We ran r²SCAN on Sc5Rh4Pt [P4/mmm, tetragonal] and found that its unscreened plasma energy of free electrons is 4.48 eV, its least unscreened plasma energy over polarisations is 4.03 eV, its lowest plasmon is 11.30 eV, its plasmonic quality −ε1/ε2 at 633 nm is 0.62, its sunlight absorbed by an opaque piece is 40 % and its daylight through a 10 nm film is 48 %. When FeRu4Ga3 [P4/mmm, tetragonal] is calculated with r²SCAN, the mean Bader charge (Fe) is 0.59 e, the mean Bader charge (Ru) is -0.55 e and the mean Bader charge (Ga) is 0.54 e. We ran r²SCAN+U on TlSr3NiO6 [C2/c, monoclinic] and found that its formation energy is -2.18 eV/atom. We ran r²SCAN on ScNi9In2 [R-3m, rhombohedral] and found that its electrons per atom (filled shells, Sc 3d) is 1.9, its band centre from the Fermi level (filled shells, Sc 3d) is -2.48 eV, its electrons per atom (filled shells, Ni 3d) is 8.9, its band centre from the Fermi level (filled shells, Ni 3d) is -2.00 eV, its electrons per atom (filled shells, In 5s) is 1.2 and its band centre from the Fermi level (filled shells, In 5s) is -6.62 eV. We ran r²SCAN on LiSr6Ru2O12 [C2/m, monoclinic] and found that its states at the Fermi level per eV per atom of its element (Sr 4d) is 0.037, its states at the Fermi level per eV per atom of its element (Ru 4d) is 0.75 and its states at the Fermi level per eV per atom of its element (O 2p) is 0.37. We ran r²SCAN on Ba2Pd4Ga3Ge [P-4m2, tetragonal] and found that its interband ε2 (3 eV) is 5.6 and its interband ε2 (5 eV) is 6.1. We ran r²SCAN on Sc5Sn3 [P6_3/mcm, hexagonal] and found that its states at the Fermi level per eV per atom of its element (Sc 3d) is 0.88, its states at the Fermi level per eV per atom of its element (Sn 5s) is 0.006 and its states at the Fermi level per eV per atom of its element (Sn 5p) is 0.069. We ran r²SCAN on Na2AcAlH8 [P2/m, monoclinic] and found that its field gradient Vzz (Na) is -1.03 ×10²¹ V/m², its field gradient's asymmetry (Na) is 0.28, its quadrupole coupling size (Na) is 2.60 MHz, its highest NQR line (Na) is 1.32 MHz, its field gradient Vzz (Ac) is 30.5 ×10²¹ V/m² and its field gradient's asymmetry (Ac) is 0.65. We ran r²SCAN+rVV10 on Ba2InTaS6 [P2_1/c, monoclinic] and found that its distance to the next valence band is 0.00 eV. We ran r²SCAN on Fe5Pt6Cu [Cmmm] and found that its sizes of spin moments (with spin-orbit coupling, Pt) is 0.43 μB and its net spin moment (with spin-orbit coupling) is 18.93 μB per formula unit. We ran HSE06 on Cs2Mg2SbAs [P4mm, tetragonal] and found that its calculated least direct gap is 1.61 eV, its calculated band gap with spin-orbit coupling is 1.35 eV and its calculated least direct gap with spin-orbit coupling is 1.44 eV. We ran r²SCAN+rVV10 on NbTe3 [Cmcm] and found that its electrons per atom (filled shells, Nb 4d) is 4.2, its band centre from the Fermi level (filled shells, Nb 4d) is -3.03 eV, its electrons per atom (filled shells, Te 5s) is 1.8, its band centre from the Fermi level (filled shells, Te 5s) is -11.87 eV, its electrons per atom (filled shells, Te 5p) is 4.1 and its band centre from the Fermi level (filled shells, Te 5p) is -3.59 eV. When La2Rh2Au3 [C2/m, monoclinic] is calculated with r²SCAN, the reflectance (450 nm) is 52 %, the reflectance (550 nm) is 51 %, the reflectance (633 nm) is 50 % and the reflectance (650 nm) is 51 %. We ran r²SCAN on SrAl3Ge [I4mm] and found that its resistivity times mean free path along worst axis is 23.6 ×10⁻¹⁶ Ω m². When ZnRhPuO6 [P-31c, trigonal] is calculated with HSE06, the calculated band gap is 1.68 eV. We ran r²SCAN on Rb3Sr2SbO6 [C2/m, monoclinic] and found that its mean Bader basin volume (Rb) is 24.0 Å³, its mean Bader basin volume (Sr) is 17.2 Å³, its mean Bader basin volume (Sb) is 9.8 Å³ and its mean Bader basin volume (O) is 16.0 Å³. When Ba2Pd2Sn [Immm, orthorhombic] is calculated with r²SCAN, the plasma frequency is 3.61 eV, the rms Fermi velocity is 5.11 ×10⁵ m/s, the resistivity times mean free path is 21.2 ×10⁻¹⁶ Ω m², the lowest plasma frequency is 1.55 eV, the highest plasma frequency is 4.87 eV and the resistivity times mean free path along best axis is 13.1 ×10⁻¹⁶ Ω m². When orthorhombic perovskite NdScO3 is calculated with r²SCAN (remark: 4f levels left out), the gap slope with pressure is 11.7 meV/GPa, the calculated gap slope with log volume is -2.03 eV, the calculated least direct gap slope with log volume is -2.03 eV and the hydrostatic bulk modulus is 174 GPa. We ran r²SCAN+rVV10 shifted to the HSE06 gap on Rb3IrO2 [Pnnm, orthorhombic] and found that its refractive index at long wavelengths is 1.98, its electronic permittivity is 3.94, its refractive index at 589 nm is 2.10, its birefringence at long wavelengths is 0.043, its birefringence at 589 nm is 0.092 and its onset of direct absorption at 1 per μm is 2.72 eV. When Ba2NiRhIn6 [R-3m, rhombohedral] is calculated with r²SCAN, the electrons per atom (filled shells, In 5s) is 1.3, the band centre from the Fermi level (filled shells, In 5s) is -5.78 eV, the electrons per atom (filled shells, In 5p) is 2.2 and the band centre from the Fermi level (filled shells, In 5p) is -2.81 eV. When CaSc3Au4 [R-3m, rhombohedral] is calculated with r²SCAN, the elastic constant (C11) is 153 GPa, the elastic constant (C12) is 76.8 GPa, the elastic constant (C13) is 64.8 GPa, the elastic constant (C33) is 99.0 GPa, the elastic constant (C44) is 34.8 GPa and the elastic constant (C14) is -8.0 GPa. When C20H30N10P2PtS2 [P-1, triclinic] is calculated with r²SCAN+rVV10, the energy above hull is 240 meV/atom, the cohesive energy is 4.52 eV/atom, the density is 2.04 g/cm³ and the formation energy with spin-orbit coupling is -0.038 eV/atom. When C15H7FO2 [P-1] is calculated with r²SCAN+rVV10, the electrons per atom (filled shells, F 2p) is 5.2 and the band centre from the valence band top (filled shells, F 2p) is -6.37 eV. We ran r²SCAN+rVV10 on SrUI6 [C2/c, monoclinic] and found that its energy above hull is 0.0 meV/atom, its cohesive energy is 3.47 eV/atom, its density is 4.91 g/cm³ and its formation energy with spin-orbit coupling is -1.377 eV/atom.